First-principles data

A neutral Ir interstitial in Ir2Al3 (space group P-3m1) (45-atom cell, Al-rich) was studied in OFR2 (remark: doubtful: it includes the strain energy of another functional's geometry), where its defect formation energy equals -0.09 eV.
the RbCuC₂(1 1 0) surface (space group P4/mmm) (9.5 Å thick film) was studied in r²SCAN, where its γ_surf equals 0.17 J/m2.
the SrOs₂O₆(10-11) surface (space group P-31m) (13.6 Å thick film) was studied in r²SCAN, where its workfunction equals 4.36 eV.
the IrAu₂Zn₅(1 0 0) surface (space group I4/mmm) (8.0 Å thick film) was studied in PBEsol, where its D(E) averaged from about 0.2 eV below to about 0.2 eV above EF equals 0.274 states/eV per atom.
Within HSE06, a neutral Cd vacancy (site 4 of 4) in Cd4SnS3Te2 (space group Cm) (30-atom cell, from the pure elements) (remark: doubtful: it includes the strain energy of another functional's geometry) is found to have a defect formation energy of 0.76 eV.
Within HSE06, a neutral calcium antisite on the aluminum site in Ca₂PtAl₃ (space group R-3m) (supercell size: 24 atoms, reference: pure elements) (remark: doubtful: it includes the strain energy of another functional's geometry) is found to have a defect formation energy of 2.02 eV.
Within HSE06, the LiZrSe₂(10-10) surface (space group P-3m1) (9.6 Å thick film) is found to have a computed band gap of 0.00 eV.
Within r²SCAN, the Ir₂CoNi(1 0 0) surface (space group I-4m2) (7.2 Å thick film) (remark: doubtful) is found to have a workfunction of 5.12 eV.
A neutral fluorine interstitial in Sr₂AgAuO₄ (space group C2/m) (supercell of 24 atoms) was studied in r²SCAN+D3(BJ) (remark: doubtful: the moment doesn't fit the electron count, so bands are partly filled on this k-mesh), where its total magnetic moment per cell equals 0.630 μ_B and its maximum atom-resolved spin moment equals 0.084 μ_B.
Be₂Sn₂PAs₃ (space group C2) was studied in r²SCAN, where its harmonic mean of the directional hole effective masses equals 0.189 m₀.
CaGa₂AsPO₇ (space group R3) was studied in PBEsol, where its energy of mixing ΔE_mix (reference states: CaGa₂As₂O₇ and CaGa₂P₂O₇, both in space group R32) equals 0.350 meV atom⁻¹.
Within r²SCAN, Ir2RhCo3 (space group P3m1) is found to have a polycrystalline transverse sound velocity of 3.149 km/s and a Debye temperature from elastic constants of 446.2 K.